Calculated properties

Task: estimate the RPBE result for H diffusion along the coincidence interface of Mo(110) with N-terminated wurtzite AlN(000-1) (6:5 heterointerface supercell, azimuthal angle 19.5°, misfit strain of 1.4% and -0.6% accommodated in AlN) (remark: the same calculation in r2SCAN missed its lab check; an idealized interface).
Answer: energy of the substitutional H above the most stable state of H there 0.13 eV and energy of the interstitial H above the most stable state of H there 0.00 eV

Q: What does r2SCAN+rVV10//rev-vdW-DF2 give for H* on Ru(0001) precovered with 1.9 hfac/nm² (1.59 nm² cell, hfac: hexafluoroacetylacetonate) (remark: the same calculation in rev-vdW-DF2 missed its lab check on clean surfaces)?
A: The formation energy (against H2(g)) is -0.79 eV.

Task: estimate the rev-vdW-DF2 with spin-orbit coupling result for a 5-layer stack of H-MoTe2 in AbA BcB CaC AbA CaC stacking (stacking listed bottom to top, anions in uppercase) (remark: not checked against measurements).
Answer: mean electrostatic potential at layer 2's atoms minus layer 1's (from the bottom) -49.6 mV, mean electrostatic potential at layer 3's atoms minus layer 2's (from the bottom) -59.7 mV, mean electrostatic potential at layer 4's atoms minus layer 3's (from the bottom) -54.9 mV and mean electrostatic potential at layer 5's atoms minus layer 4's (from the bottom) 45.0 mV

Task: estimate the rev-vdW-DF2 result for the reaction CO* → C* + O* on Ir(100) (remark: this method missed its lab check).
Answer: activation barrier from the adsorbed reactant 2.12 eV and energy of the transition state relative to the gas-phase reactant -0.12 eV

Task: estimate the DFT-r2SCAN result for vacant O site near the junction of GeO2 with the (001) surface of Ge (2.1 Å into the amorphous GeO2 from interface 1, total charge 0, reaction: Ge-Ge + HF → Ge-F + H-Ge) (remark: one path at one site in one model; not checked against measurements).
Answer: energy of the transition state relative to the neutral site alone and HF in the gas 1.76 eV and energy of the final state relative to the neutral site alone and HF in the gas 0.17 eV

Task: estimate the rev-vdW-DF2 result for the formation of cyclo[C(CH3)CH2CH2CH2CH2]* and H* from cyclo[CH(CH3)CH2CH2CH2CH2]* on the Sc/Si-terminated ScSi(010) slab (bulk axes c < a < b).
Answer: C-H distance in the transition state (breaking bond) 1.73 Å, magnitude of the transition state's imaginary frequency (rigid slab) 837 cm-1, net Bader charge on the adsorbate in the transition state -0.83 e and zero-point correction to the forward barrier -0.24 eV

Task: estimate the r2SCAN+rVV10 result for an O vacancy with added N near the interface of amorphous HfO2 on monolayer MoS2 (1.1 Å into the amorphous HfO2 from interface 1) (remark: one site in one model; shallow levels aren't counted; the defect moves or rebonds away from this site; a stable charge may be missing; a more oxidized form may be more stable).
Answer: stable charge with the Fermi level at the VBM of monolayer MoS2 3 e and stable charge with the Fermi level at the CBM of monolayer MoS2 -1 e

Q: What does r2SCAN+rVV10 on rescaled PBEsol geometries give for the open step along [11-2] on the Ti-ended (111) surface of TiN [Fm-3m] (unreconstructed, one layer high, from the vicinal (153) surface with terraces 4.5 Å wide, lowest-energy edge termination in PBEsol at midway chemical potentials, whose least coordinated atom is Ti with 3 neighbours, with 1 more N atom per period than the crystal and its terraces would have) (remark: this method missed its lab check; run without spin, though a magnetic state lies lower; the unreconstructed terrace may be unstable against steps)?
A: The step formation energy per period (chemical potentials midway between the pure elements' limits) is -898 meV, the step formation energy per length (chemical potentials midway between the pure elements' limits) is -173.2 meV/Å, the step formation energy per period (Ti-rich, at pure Ti's chemical potential) is 1147 meV and the step formation energy per period (N-rich, at pure N's chemical potential) is -2944 meV.

Task: estimate the LAK on r2SCAN geometries result for AlSb (F-43m) with Cd on 6.25% of the Al sites (1.1×10²¹ cm⁻³) (periodic array of neutral dopants, at the undoped r2SCAN+rVV10 lattice, no spin-orbit coupling) (remark: not checked against measurements).
Answer: shift on doping of the lowest level into which the valence band edge splits -0.656 eV, spectral weight of the lowest level into which the valence band edge splits 9 %, shift on doping of the second-lowest level into which the valence band edge splits 0.186 eV and spectral weight of the second-lowest level into which the valence band edge splits 88 %

Q: What does LAK on r2SCAN geometries give for an O atom (bonded to 2 Ga and 1 Zn; 2.90 Å from the defect) at an O vacancy (charge 0; the missing O was bonded to 2 Ga and 1 Zn; nearest metals Ga at 1.5 Å, Ga at 1.5 Å, Zn at 2.0 Å, Ga at 2.9 Å and Zn at 3.5 Å) in amorphous In-Ga-Zn oxide (In:Ga:Zn = 1:3:2) (remark: such values missed their lab check; a learned potential made the glass)?
A: The quadrupole coupling C_Q of ¹⁷O is 5.25 MHz.

Q: What does RPBE on rescaled r2SCAN geometries give for hydrogen at an interstitial site in Ti5Si3 (pentatitanium trisilicide) [No. 193] (1 bar H2 atmosphere, in the absence of compound formation) (remark: not checked against measurements)?
A: The log10 of the solubility in H atoms per host atom (800 °C) is -2.1.

Task: estimate the LAK ΔSCF on r2SCAN geometries result for an O atom (neighbours Zn at 1.96 Å (which has 4 O), In at 2.18 Å (5 O), In at 2.19 Å (6 O), In at 2.20 Å (5 O); 2.42 Å from the defect) at an O vacancy (charge +2; the missing O was bonded to 2 In and 2 Zn; nearest metals Zn at 2.1 Å, In at 2.4 Å, Zn at 2.5 Å, In at 2.7 Å and In at 3.2 Å) in amorphous In-Zn oxide (In:Zn = 2:1) (remark: not checked against measurements; a learned potential made the glass; without the cell's charged background, about 0.2 eV higher per unit of positive charge).
Answer: core-level O 1s binding-energy shift (relative to its element's mean in the defect-free film) 0.17 eV